Task: estimate the r²SCAN+rVV10 result for MgTeS3 in P63.
Answer: bulk elastic modulus 30 GPa